Q: What does PBE0-D3(BJ) give for the gas-phase reaction Al(CH3CH(CH2)CH3)2I → AlH(CH3CH(CH2)CH3)I + CH3C(CH2)CH3 (remark: the same calculation in ωB97M-V missed its lab check)?
A: The reaction enthalpy at 298 K is 121.3 kJ/mol and the reaction entropy at 298 K and 1 bar is 183 J/(mol K).

Task: estimate the r2SCAN-D4//PBE0-D3(BJ) result for the gas-phase reaction CF3C(O)CCOH → OHCCCO + CF3 (remark: not checked against measurements).
Answer: reaction enthalpy at 298 K 249.8 kJ/mol

Task: estimate the PBE0-D3(BJ) result for the gas-phase reaction Ti(C5Me5)(OMe)3 + NH3 → Ti(NH2)(OMe)3 + C5Me5H (remark: not checked against measurements).
Answer: reaction enthalpy at 298 K 73.8 kJ/mol and reaction entropy at 298 K and 1 bar 61 J/(mol K)

Q: What does PBE0-D3(BJ)//ωB97X-D3(BJ) give for the gas-phase reaction RuO4 + Si(OH)3(Si(OH)3) → RuO2(OSi(OH)3)2 (second reactant: a molecular model of an oxygen vacancy, which is an Si-Si bond; surface modeled: silica) (remark: not checked against measurements)?
A: The reaction enthalpy at 298 K is -470.3 kJ/mol.

Task: estimate the ωB97M-V//ωB97X-D3(BJ) result for the gas-phase reaction SiCl(CH3)3 + HOSiH2OSiH2OH → Si(CH3)3(OSiH2OSiH2OH) + HCl (second reactant: a molecular model of a pair of neighbouring silanols; surface modeled: silica) (remark: not checked against measurements).
Answer: reaction enthalpy at 298 K -16.6 kJ/mol, Gibbs energy of reaction at 100 °C and 1 bar -3.5 kJ/mol, Gibbs energy of reaction at 200 °C and 1 bar 0.7 kJ/mol, Gibbs energy of reaction at 300 °C and 1 bar 5.0 kJ/mol and Gibbs energy of reaction at 400 °C and 1 bar 9.4 kJ/mol

Task: estimate the r2SCAN-D4//ωB97X-D3(BJ) result for the gas-phase abstraction Ir(EtCp)(chd) + H → Ir(cyclo[C(CH2CH2)CHCHCHCH])(chd) + H2 (chd: 1,3-cyclohexadiene) (remark: the same calculation in ωB97M-V missed its lab check on transition metals' reaction enthalpies).
Answer: reaction enthalpy at 298 K -27.0 kJ/mol

Task: estimate the r2SCAN-D4//ωB97X-D3(BJ) result for the gas-phase reaction HfCpCl3 + C6H5OH → Hf(OC6H5)CpCl2 + HCl (second reactant: a molecular model of a phenolic hydroxyl; surface modeled: an oxidised carbon mask, or a resist) (remark: not checked against measurements).
Answer: reaction enthalpy at 298 K 9.8 kJ/mol

Task: estimate the PW6B95-D3(BJ)//ωB97X-D3(BJ) result for the metathesis reaction RhCl(PF3)2 + Si2H6 → RhH(PF3)2 + SiH3SiH2Cl in the gas phase (remark: not checked against measurements).
Answer: reaction enthalpy at 298 K 10.9 kJ/mol

Task: estimate the r2SCAN-D4//PBE0-D3(BJ) result for the gas-phase reaction Hf(OMe)4 + H2O → Hf(OH)(OMe)3 + MeOH (remark: not checked against measurements).
Answer: reaction enthalpy at 298 K 8.7 kJ/mol

Q: What does ωB97M-V//PBE0-D3(BJ) give for the gas-phase reaction CH3CH(CH3)OH → CH3CHCH2 + H2O (remark: not checked against measurements)?
A: The reaction enthalpy at 298 K is 56.6 kJ/mol.

Task: estimate the rev-vdW-DF2//PBE0-D3(BJ) result for the gas-phase reaction Hf(N(CH3)2)3Cp → Hf(N(CH3)2)2(CH3N)Cp + CH3 (remark: not checked against measurements).
Answer: reaction enthalpy at 298 K 310.6 kJ/mol

Task: estimate the r2SCAN-D4//ωB97X-D3(BJ) result for the gas-phase oxidative addition Rh(MeCp) + Si2H6 → Rh(MeCp)(SiH3)2 (remark: the same calculation in ωB97M-V missed its lab check on transition metals' reaction enthalpies).
Answer: reaction enthalpy at 298 K -255.0 kJ/mol